{"formula": "V4MoCr3", "sg": "Pmmm", "xc": "r2SCAN", "interband contribution to ε2 at 0.5 eV": 69, "interband contribution to ε2 at 0.75 eV": 41, "interband contribution to ε2 at 1 eV": 27, "interband contribution to ε2 at 1.25 eV": 17, "interband contribution to ε2 at 1.5 eV": 18, "interband contribution to ε2 at 2 eV": 29}
{"formula": "Mg2NiAu", "sg": "P4/mmm", "xc": "r2SCAN", "interband contribution to ε2 at 0.5 eV": 39, "interband contribution to ε2 at 0.75 eV": 17, "interband contribution to ε2 at 1 eV": 14, "interband contribution to ε2 at 1.25 eV": 16, "interband contribution to ε2 at 1.5 eV": 19, "interband contribution to ε2 at 2 eV": 18}
{"formula": "ordered Mg₀.₅Zn₁.₅Ir", "sg": "#65", "xc": "r2SCAN", "interband contribution to ε2 at 3 eV": 8.7, "interband contribution to ε2 at 5 eV": 11}
{"formula": "Sr₃Pt₇Ga₂", "sg": "#166", "xc": "r2SCAN", "interband contribution to ε2 at 0.5 eV": 57, "interband contribution to ε2 at 0.75 eV": 51, "interband contribution to ε2 at 1 eV": 43, "interband contribution to ε2 at 1.25 eV": 42, "interband contribution to ε2 at 1.5 eV": 27, "interband contribution to ε2 at 2 eV": 19}
{"formula": "DyAl₃", "sg": "#166", "xc": "r2SCAN", "interband contribution to ε2 at 3 eV": 19, "interband contribution to ε2 at 5 eV": 7.3}
{"formula": "SrMgAu₂Si₂", "sg": "#164", "xc": "r2SCAN", "interband contribution to ε2 at 0.5 eV": 46, "interband contribution to ε2 at 0.75 eV": 25, "interband contribution to ε2 at 1 eV": 18, "interband contribution to ε2 at 1.25 eV": 16, "interband contribution to ε2 at 1.5 eV": 11, "interband contribution to ε2 at 2 eV": 13}
{"formula": "Sc5Sn2Ge2", "sg": "Cmce", "xc": "r2SCAN", "interband contribution to ε2 at 3 eV": 13, "interband contribution to ε2 at 5 eV": 10}
{"formula": "Zr₇Co₂Au₂", "sg": "#44", "xc": "r2SCAN", "interband contribution to ε2 at 3 eV": 15, "interband contribution to ε2 at 5 eV": 7.8}
{"formula": "CuGa", "sg": "#12", "xc": "r2SCAN", "interband contribution to ε2 at 3 eV": 14, "interband contribution to ε2 at 5 eV": 6.5}
{"formula": "MgIr2Si", "sg": "Fm-3m", "xc": "r2SCAN", "interband contribution to ε2 at 3 eV": 14, "interband contribution to ε2 at 5 eV": 8.8}
{"formula": "InZrSeS", "sg": "#160", "xc": "r2SCAN", "interband contribution to ε2 at 3 eV": 7.6, "interband contribution to ε2 at 5 eV": 9.8}
{"formula": "TbRh₃C", "sg": "#221", "xc": "r2SCAN", "interband contribution to ε2 at 3 eV": 17, "interband contribution to ε2 at 5 eV": 13}